Computed values

Compound & System & Method & Remark & ⁶⁷Zn quadrupole coupling constant (C_Q) [MHz] \\
\hline
amorphous InGaZnO4 of low density (5.53 g/cm³) & Zn atom (bonded to 4 O at 1.84 to 2.15 Å), defect-free, quenched sample 3 & HSE06 on r2SCAN geometries & such values missed their lab check; a learned potential made the glass & -38.1 \\